Crystal; Space group; System; Theory; Remark; Result
NaBH3 (100) surface; P-1; 14.3 Å thick film; r2SCAN meta-GGA; doubtful: a missing or small moment may come from starting with too little spin, or none; work function 4.03 eV
YRhAu2; I4/mmm; -; DFT-LDA; -; lowest optical phonon at the zone centre (negative if imaginary) 90.77 cm⁻¹
Hf2ZrSiC4; P3m1; neutral Hf-site vacancy (site 2 of 2), 32-atom simulation cell, with respect to the elemental phases; SevenNet-l3i5+D3(BJ) (machine-learned potential); -; defect formation energy 7.50 eV
Sc3Zn7Ga2 (100) surface; C2/m; 4.2 Å thick film; HSE06 hybrid DFT; -; theoretical band gap 0.00 eV